We ran revTPSS on orthorhombic FeB4 and found that its ΔEf is -0.20 eV/atom.